Q: What does DFT-r2SCAN give for Y₆Pb₃GeSi₄ (P1)?
A: The D(E) averaged from about 0.4 eV below to about 0.4 eV above EF is 0.425 states/eV per atom and the mixing energy relative to Y₃Ge₂Si₂ and Y₃Pb₂Si₂ in the C2/m structure is 13.95 meV atom⁻¹.

Task: estimate the r2SCAN+SOC result for Au substituting for Zn in CaPtZnAl2 (I4mm) (1 in 9).
Answer: D(E) averaged from about 0.4 eV below to about 0.4 eV above EF 0.454 states/eV per atom

Task: estimate the DFT-PBEsol result for W₂MoGe₃Si₃ (Fmm2) (remark: doubtful: it relaxed to a cell whose proportions differ from the given one's by over 8%).
Answer: D(E) averaged from about 0.4 eV below to about 0.4 eV above EF 0.202 states/eV per atom

Task: estimate the vdW-DF-C09 result for Sr₂Pt₃Sn (R3̄m).
Answer: D(E) averaged from about 0.4 eV below to about 0.4 eV above EF 0.451 states/eV per atom

Task: estimate the DFT-HSE06 result for Si substituting for Ga (12-fold site) in YCu4Ga6 (P-6m2) (16.7% Si).
Answer: D(E) averaged from about 0.4 eV below to about 0.4 eV above EF 0.257 states/eV per atom

Task: estimate the rVV10 result for substitutional arsenic on the sulfur site (As_{S}) (site 3 of 4) in W₂MoVS₈ (Imm2) (1 of 16 replaced).
Answer: D(E) averaged from about 0.4 eV below to about 0.4 eV above EF 0.476 states/eV per atom

Q: What does LDA (VWN) give for CdI2-type zirconium ditelluride?
A: The D(E) averaged from about 0.4 eV below to about 0.4 eV above EF is 0.320 states/eV per atom.

Q: What does DFT-PBEsol give for a neutral oxygen interstitial (Oᵢ) in ordered W₀.₇₅Mo₀.₂₅Si₂ (Cmmm) (supercell of 24 atoms)?
A: The D(E) averaged from about 0.4 eV below to about 0.4 eV above EF is 0.168 states/eV per atom.

Task: estimate the DFT (LDA) result for substitutional lead on the arsenic site (PbAs) (next to 3 Hf and 3 Ta) in HfTa₃C₂As₂ (P3m1) (1 of 8 replaced).
Answer: D(E) averaged from about 0.4 eV below to about 0.4 eV above EF 0.269 states/eV per atom

Task: estimate the DFT-PBEsol result for a neutral copper-on-platinum antisite (CuPt) (site 3 of 4) in WPt₉Cu₂ (P4/mmm) (supercell of 48 atoms).
Answer: D(E) averaged from about 0.4 eV below to about 0.4 eV above EF 0.898 states/eV per atom

Task: estimate the DFT-PBEsol result for a neutral Sr-on-Ca antisite (next to 4 Au, 8 Ca and 1 Sr) in SrCa2Au (P4mm) (32-atom cell).
Answer: D(E) averaged from about 0.4 eV below to about 0.4 eV above EF 0.877 states/eV per atom

Task: estimate the DFT-PBEsol result for the neutral yttrium vacancy (VY) (next to 4 Bi and 2 S) in Y₅Bi₄S (I4/m) (supercell of 30 atoms).
Answer: D(E) averaged from about 0.4 eV below to about 0.4 eV above EF 0.268 states/eV per atom

Q: What does DFT-r2SCAN give for Sr₂NiO₃Cl (P4/nmm)?
A: The D(E) averaged from about 0.4 eV below to about 0.4 eV above EF is 0.261 states/eV per atom, the spin polarization near the Fermi level is 53.72 % and the maximum local spin moment is 0.933 Bohr magnetons.

Q: What does DFT-r2SCAN give for substitutional tin on the indium site (SnIn) in AuCuIn (I4mm) (doped with 11.1% tin)?
A: The D(E) averaged from about 0.4 eV below to about 0.4 eV above EF is 0.295 states/eV per atom.

Task: estimate the PBEsol+D3(BJ) result for Cd₂Cu₃Si (P6₃/mmc) (remark: doubtful).
Answer: D(E) averaged from about 0.4 eV below to about 0.4 eV above EF 0.226 states/eV per atom

Q: What does DFT-HSE06 give for TaMoN (P4/nmm)?
A: The D(E) averaged from about 0.4 eV below to about 0.4 eV above EF is 0.225 states/eV per atom.

Q: What does vdW-DF2 give for substitutional hafnium on the tantalum site (HfTa) in Ta₂PdSe₆ (C2/m) (1 of 6 replaced)?
A: The D(E) averaged from about 0.4 eV below to about 0.4 eV above EF is 0.224 states/eV per atom.

Task: estimate the BEEF-vdW result for Pd₁₃In₃ (Amm2).
Answer: D(E) averaged from about 0.4 eV below to about 0.4 eV above EF 0.810 states/eV per atom

Q: What does HISS give for substitutional platinum on the iron site (PtFe) in L12 Fe₃Ga (doped with 16.7% platinum)?
A: The D(E) averaged from about 0.4 eV below to about 0.4 eV above EF is 0.312 states/eV per atom, the spin polarization near the Fermi level is -28.26 %, the net magnetic moment of the simulation cell (spin only) is 14.63 Bohr magnetons and the maximum local spin moment is 3.205 Bohr magnetons.

Q: What does MGGAC give for the neutral gallium vacancy (VGa) in TiCoPtGa (R3m) (supercell of 32 atoms)?
A: The D(E) averaged from about 0.4 eV below to about 0.4 eV above EF is 0.450 states/eV per atom, the spin polarization near the Fermi level is -1.70 %, the net magnetic moment of the simulation cell (spin only) is 1.373 Bohr magnetons and the maximum local spin moment is 1.745 Bohr magnetons.

Q: What does SG4 give for Pt₄Au₅ (I4/mmm)?
A: The D(E) averaged from about 0.4 eV below to about 0.4 eV above EF is 0.824 states/eV per atom.

Task: estimate the DFT-PBEsol result for Pb substituting for Cr (4-fold site) in Cr23C6 (Fm-3m) (1 in 23).
Answer: D(E) averaged from about 0.4 eV below to about 0.4 eV above EF 0.897 states/eV per atom

Q: What does DFT-PBEsol give for Mo2O3 (R-3c)?
A: The D(E) averaged from about 0.4 eV below to about 0.4 eV above EF is 0.175 states/eV per atom.

Q: What does optPBE-vdW give for NbNi₂Sn (Fm3̄m)?
A: The D(E) averaged from about 0.4 eV below to about 0.4 eV above EF is 0.722 states/eV per atom.